RPBE on rescaled r2SCAN geometries run on Al (Fm-3m), cleavage along a (111) plane decorated with H interstitials, 14.52 H atoms/nm² (1 per primitive in-plane cell), charge-neutral supercell, cleaved between atomic layers 2.30 Å apart (remark: not checked against measurements; the guests by themselves already part the crystal) finished: W_sep(with H) − W_sep(pure) per H atom for rigid cleavage = 0.01 eV, σ_max of the rigid traction–separation curve (estimated at the r²SCAN peak position) = 13.9 GPa, relative change in peak traction compared with the pure crystal, estimated at the r2SCAN peak opening = 29.0 %